Simulation summary

Task: estimate the PET-OMAD-S (machine-learned potential) result for orthorhombic Pb2Li7 [Cmmm, no. 65].
Answer: incompressibility 24 GPa

Q: What does DFT-PBEsol give for orthorhombic CoRhRuTa [Pmmm, no. 47]?
A: The incompressibility is 289 GPa.